Cs2PtC2 (space group P-3m1); DFT (PBEsol); calculated band gap 1.21 eV